Computed values

Compound	Space group	Case	Functional	Remark	Surface energy [J/m²]	measured
ZrCuSiAs (1 0 0) surface	P4/nmm	7.3 Å slab	r2SCAN	doubtful: it includes the strain energy of another functional's geometry	1.72	-
HfZrIn2	P21/m	(010) surface, 6.1 Å film	LDA	doubtful: it includes the strain energy of another functional's geometry	1.63	-
Ta2VC3 (0 1 0) surface	Immm	4.4 Å slab	PBE	doubtful: it includes the strain energy of another functional's geometry	1.64	-
IrSbS (0 1 0) surface	Pmn2_1	9.8 Å slab	LDA	-	2.06	-
Al2Cu	P-3m1	(0001) surface, 12.4 Å film	LDA	doubtful: it includes the strain energy of another functional's geometry	1.44	-
Pb5S4Se	Immm	(010) surface, 11.9 Å film	PBEsol	-	0.22	-
Nb2CN (1 0 0) surface	Imm2	4.5 Å slab	PBEsol	-	3.08	-
ordered Mg0.6Zn0.4O (1 0 0) surface	C2/m	4.3 Å slab	rigid-ion Morse (force field)	-	2.90	-
ordered TiSi0.5Ge0.5 (0 1 0) surface	C2/m	7.3 Å slab	PBE	-	1.60	-
ordered Ga0.5Al0.5As0.5Sb0.5 (0 1 0) surface	Cm	6.3 Å slab	PBE	-	0.49	-
L12 LaPd3	Pm-3m	(111) surface, 9.6 Å film	PBE	doubtful: it includes the strain energy of another functional's geometry	1.01	-
Mg2Si	Fm-3m	(110) surface, 6.7 Å film	PBEsol	doubtful: it includes the strain energy of another functional's geometry	0.95	-
Mo	Im-3m	(110) surface, 11.2 Å film	PET-OMAD-S (machine-learned potential)	-	3.00	Mo (Im-3m): mean surface energy = 1.96 J/m² (solid at melting point)
wurtzite MgTe	P63mc	(10-10) surface, 12.0 Å film	PET-OMAD-S (machine-learned potential)	-	0.31	-
ordered CsMg0.5Cd0.5Br3 (10-10) surface	P-3m1	19.7 Å slab	PET-OMat-S (machine-learned potential)	-	0.05	-
baddeleyite (ZrO2)	-	(0 1 0) slab, 10.4 Å slab	r2SCAN	-	2.60	ZrO2 (monoclinic, P21/c): mean surface energy = 1.9 J/m² (surface enthalpy, derived from calorimetric data)
TaNbCN (11-20) surface	R3m	9.4 Å slab	PBE	doubtful: it includes the strain energy of another functional's geometry	2.75	-
Ti3VCN	Imm2	(100) surface, 8.1 Å film	PBE	-	2.00	-
β-CoAl (1 1 0) surface	-	8.0 Å slab	vdW-DF-cx	doubtful: it includes the strain energy of another functional's geometry	2.59	-
ordered Sc0.5Ga0.5N (11-20) surface	P3m1	10.1 Å slab	optB86b-vdW	doubtful: it includes the strain energy of another functional's geometry	1.55	-
ordered Hf0.25Ti0.75 (1 1 0) surface	P4/mmm	10.6 Å slab	PBE	-	1.54	-
GaP (1 1 0) surface	-	3.8 Å slab	MS2	doubtful: it includes the strain energy of another functional's geometry	0.70	surface energy = 1.9 J/m² (zinc-blende, (110) face)
GeSiC (0 1 0) surface	Imm2	6.8 Å slab	PBE+D3(BJ)	-	1.76	-
NiAg3 (1 1 1) surface	Pm-3m	9.0 Å slab	WC	doubtful: it includes the strain energy of another functional's geometry	1.17	-
hcp Cu (10-10) surface	P6_3/mmc	10.9 Å slab	EAM (force field)	-	1.25	Cu (fcc, Fm-3m): mean surface energy = 1.7 J/m²
TiS (11-20) surface	P-6m2	11.3 Å slab	WC	doubtful: it includes the strain energy of another functional's geometry	1.98	-
cubic SiP2 (0 0 1) surface	-	8.5 Å slab	PBE	doubtful: it includes the strain energy of another functional's geometry	0.50	-
pyrite-type SnO2 (0 0 1) surface	-	5.1 Å slab	SevenNet-0 (machine-learned potential)	-	1.22	-
CrSe	P63/mmc	(11-20) surface, 5.5 Å film	PBEsol	not the ground state	0.78	-
rutile IrO2 (1 1 0) surface	-	16.0 Å slab	PBE	-	1.46	-
TiNbC2 (11-20) surface	R-3m	6.2 Å slab	PBE	doubtful: it includes the strain energy of another functional's geometry	3.44	-
CsCl-type LiAg (1 1 0) surface	Pm-3m	4.4 Å slab	PBE	doubtful: it includes the strain energy of another functional's geometry	0.61	-